First-principles data

Compound & Symmetry & Case & Method & Remark & Result \\
\hline
GaN(10-10) + 6.1 F/nm² (adsorbed on the bare surface) & - & reaction F(g) → F(surface), 0.99 nm² cell & r2SCAN+rVV10 & not checked against measurements; a rebuilt layer, which a real surface needn't reach & mean reaction energy (from zero up to this coverage) -4.19 eV \\
indium gallium oxide (amorphous, 1 In per 1 Ga) & - & O atom (bonded to 3 In and 1 Ga at 1.85 to 2.55 Å), defect-free, quenched sample 1 & r2SCAN with semicore states & such values missed their lab check; a learned potential made the glass & quadrupole coupling C_Q of ¹⁷O 2.66 MHz \\
Ta(HN(CH3)2)(N(CH3)2)N adsorbed on N-terminated ε-TaN(10-11) & - & - & RPBE//rev-vdW-DF2 & the same calculation in rev-vdW-DF2 missed its lab check & formation energy (against Ta(s), CH4(g), NH3(g) and H2(g)) 2.35 eV \\
amorphous Si₃N₄ with NH₂ and NH surface densities of 4.3 and 4.3 nm⁻², respectively & - & O atom (in a molecule with no bond to the surface; bonded to H and C; donating an H bond to N) of intact adsorbed HCOOH, coverage 0.86 per nm² & r2SCAN ΔSCF on r2SCAN+rVV10 geometries & its lab check passed, but had no case like this; one small patch, and a learned potential made the glass; the surface is metastable, as it has a lower form & core-level O 1s binding energy (from the vacuum level of the adsorbate-free surface, calibrated to one measured line) 537.07 eV \\
O-site N dopant in amorphous InGaZnO (In/Ga/Zn = 1/1/4) & - & at an O site originally bonded to Ga at 1.82 Å, Zn at 1.90 Å, Zn at 1.94 Å & hybrid DFT (HSE06) & a learned potential made the glass; not checked against measurements, and a related check on crystals missed; one site in one model & transition level above valence band (+1/-1) 1.67 eV \\
Mo(110) with half a monolayer of O adsorbed at three-fold hollows in a (2×1) pattern & - & C atom (bonded to 2 H and 2 C; C-C 1.51 to 1.52 Å) of intact adsorbed BuSH, coverage 0.89 per nm² & RPBE ΔSCF on r2SCAN+rVV10 geometries & not checked against measurements; at best metastable, as a reacted form is lower & core-level C 1s binding-energy shift (relative to C bonded to 2 H and 2 C in gaseous BuSH, 1.52 and 1.53 Å from its heavy neighbours, after adding the adsorbate-free surface's work function) -0.94 eV \\
a-SiO₂ (4.1 OH/nm²) & - & inhibitor layer of 3-hexyne (bound by hexyne + H* → C6H11*), 1.45 nm² cell, 0.7 molecules per nm² & r2SCAN+rVV10 & one patch of a glass that a learned potential made; the slab has a lower form; this layer may not form & fraction of the surface covered by the molecules' van der Waals spheres 0.23; diameter of the widest opening 8.8 Å; mean height of the molecules' top atoms above the surface 3.1 Å \\
In1 P1 & F-43m & under a constant hydrostatic pressure of 4 GPa, in tension along [100], other stresses relaxed, stress and strain counted from the hydrostatic state & DFT (r2SCAN) & past the first instability in r2SCAN; on a coarse k-mesh that may miss the band edges & band gap (at r2SCAN's highest stress) 0.00 eV \\
low-density non-crystalline InGaZnO₄ (mass density 5.53 g/cm³) & - & Ga atom (bonded to 4 O at 1.80 to 1.93 Å), defect-free, quenched sample 4 & LAK on r2SCAN geometries & such values missed their lab check; a learned potential made the glass & quadrupole coupling C_Q of ⁷¹Ga 17.7 MHz \\
adsorbed Ag cluster of size n = 5 on W(110) & - & lowest form found, unreacted with the surface & r2SCAN+rVV10 & this method missed its lab check & binding energy per atom against isolated adatoms (positive if bound) 0.12 eV; energy to detach one atom as an isolated adatom 0.18 eV; energy per atom relative to the bulk metal -0.11 eV; binding energy per atom against free atoms (positive if bound) 3.29 eV; energy to split into adsorbed clusters of 3 and 2 atoms 0.26 eV \\
bare (110) face of NiAl & - & surface Al atom (bonded to 6 Ni and 2 Al, and to N of the adsorbate; 0.2 Å above the adsorbate-free surface's top heavy atom) beside intact adsorbed HNEtMe, coverage 1.08 per nm² & PBEsol ΔSCF on r2SCAN+rVV10 geometries & its lab check passed, but had no case like this & core-level Al 2p3/2 binding-energy shift (relative to the substrate's own line) 0.29 eV \\
Al1 N2 Ti1 & I4₁/amd & an ordered alloy & DFT (r2SCAN) & - & bulk modulus 278 GPa \\
reaction Pt(acac)2(g) + 3 SiH2I2(g) → PtSi(s) + 2 CH3C(O)CHCCH2(g) + 2 SiI2(g) + H2(g) + 2 H2O(g) + 2 HI(g) & - & acac: acetylacetonate & ωB97M(2) with measured sublimation enthalpies and rev-vdW-DF2's formation energy of the solid & the same calculation in ωB97M-V missed its lab check & reaction enthalpy at 298 K 4.75 eV \\
gaseous Ga(SiMe3)Cl2 & - & name: dichloro(trimethylsilyl)gallium & ωB97M-V//ωB97X-D3(BJ) & - & share of the orbital emptied by vertical ionization that lies outside the free atoms' occupied shells 5 %; root-mean-square radius of the orbital emptied by vertical ionization 2.4 Å \\
H-covered Si(001)-2×1 & - & reaction H* + H* → H2(g) (recombinative desorption; both atoms leave one Si atom) with both atoms from the first of two neighbouring top atoms that aren't dimerised (SiH-H and SiH-H), 2.36 nm² cell & HSE06-D3(BJ)//r2SCAN+rVV10 & not checked against measurements & reaction energy (to the separated products) 1.75 eV; reaction energy (to the adsorbed products, before desorption) 1.84 eV \\
As_2O≡Ga• centre near the interface of Al₂O₃ on cation-terminated In₀.₅Ga₀.₅As(001) & - & 0.5 Å into the In0.5Ga0.5As from interface 2, the lower cation-terminated (001) face of In0.5Ga0.5As against Al2O3, total charge 0, reaction: Ga-H + H′2 → Ga-H′ + HH′ & r2SCAN + harmonic transition-state theory & one path at one site in one model; only H's modes are counted; no tunnelling; not checked against measurements & kinetic isotope effect on the reverse rate, hydrogen over deuterium (at 125 °C) 2.3; kinetic isotope effect on the reverse rate, hydrogen over deuterium (at 400 °C) 2.0 \\